Simulation summary

Compound & Space group & Theory & Remark & Formation energy [eV/atom] \\
\hline
orthorhombic Al2 Ta1 Ti1 & Amm2 & SCAN & doubtful: it includes the strain energy of another functional's geometry & -0.37 \\